Simulation summary

We ran CCSD(T)//ωB97X-D3(BJ) on the gas-phase conversion of Ta(CH3)3(NH2)Cl to Ta(CH3)3(NH2)2 via protonolysis by NH3 with release of HCl (remark: the same calculation in ωB97M-V missed its lab check on transition metals' reaction enthalpies) and found that its H(products) − H(reactants) at 298 K is 83.1 kJ mol⁻¹.

We ran r2SCAN-D4//ωB97X-D3(BJ) on the gas-phase ligand exchange MoBr4 + SiH3N(CH3)2 → Mo(N(CH3)2)Br3 + SiH3Br (remark: not checked against measurements) and found that its H(products) − H(reactants) at 298 K is -20.6 kJ mol⁻¹.

When the gas-phase oxidative addition RhCp(CO) + PH3 → RhH(PH2)Cp(CO) is calculated with CCSD(T)//ωB97X-D3(BJ) (remark: the same calculation in ωB97M-V missed its lab check on transition metals' reaction enthalpies), the H(products) − H(reactants) at 298 K is -179.4 kJ mol⁻¹.

We ran ωB97M-V//ωB97X-D3(BJ) on the gas-phase protolysis SiH2I2 + H2O2 → SiHI2OOH + H2 and found that its H(products) − H(reactants) at 298 K is -79.6 kJ mol⁻¹, its reaction Gibbs energy ΔrG at 100 °C and 1 bar is -65.7 kJ mol⁻¹, its reaction Gibbs energy ΔrG at 200 °C and 1 bar is -62.3 kJ mol⁻¹, its reaction Gibbs energy ΔrG at 300 °C and 1 bar is -59.2 kJ mol⁻¹ and its reaction Gibbs energy ΔrG at 400 °C and 1 bar is -56.4 kJ mol⁻¹.